{"formula": "SiC", "sg": "#186", "case": "Si-site W at the Si-core 30° partial (Shockley type, basal plane), 4H polytype, Burgers vector 1/3⟨1-100⟩, line along ⟨11-20⟩, glide plane (0001), core structure: glide set, with its core atoms paired along the line, one defect per 12.3 Å of line", "xc": "dielectric-dependent r²SCAN hybrid on r²SCAN geometries", "remark": "the same calculation in r2SCAN missed its lab check in Si", "segregation energy to the dislocation for charge state +1, sign chosen so that positive means attraction [eV]": 0.88}